Calculated properties

According to hybrid DFT (HSE06), Cd4Mg2Se3STe2 (#1) (remark: doubtful: it includes the strain energy of another functional's geometry) has an energy of mixing from MgCd2S2Te and MgCd2Se2Te in the Imm2 structure of 1.400 meV/atom.
At the DFT-LDA level, Cd2MgSeSTe (#8) shows an energy of mixing from MgCd2S2Te and MgCd2Se2Te in the Imm2 structure of 1.022 meV/atom.